Computed values

Task: estimate the hybrid DFT (HSE06) result for TiNb5Al2 (P-4m2).
Answer: cell volume per atom 17.1 Å³/atom